Simulation summary

Task: estimate the r2SCAN result for Y2AgAl3 (R-3m).
Answer: volume per atom 20.3 Å3/atom

Q: What does r²SCAN+rVV10 give for Sc2C (P-3m1)?
A: The volume per atom is 17.9 Å3/atom.

Q: What does r2SCAN give for Ti6HgBi (Pm-3)?
A: The volume per atom is 18.1 Å3/atom.

Task: estimate the HSE06 result for AgTa2Te4 (Pm).
Answer: volume per atom 26.0 Å3/atom

Q: What does r2SCAN give for Mg2GaPN4 (Pc)?
A: The volume per atom is 11.0 Å3/atom.

Task: estimate the r2SCAN result for Zn7IrO4(O2)6 (P1).
Answer: volume per atom 9.8 Å3/atom

Q: What does HSEsol give for Ag2GaAlSe4 (I-4)?
A: The volume per atom is 24.1 Å3/atom.

Q: What does r2SCAN give for Y2Hf2N3 (R-3m)?
A: The volume per atom is 15.0 Å3/atom.

Task: estimate the r²SCANh result for Cu8Ga7SbO16 (C2/m).
Answer: volume per atom 11.4 Å3/atom

Q: What does r²SCANh give for MgGeP2 (I-42d)?
A: The volume per atom is 21.9 Å3/atom.

Task: estimate the r²SCANh result for Sr20Au7AlO32 (I-42m).
Answer: volume per atom 14.8 Å3/atom

Task: estimate the r2SCAN result for Sc3AlTiGe3O14 (R-3m) (no spin).
Answer: volume per atom 9.9 Å3/atom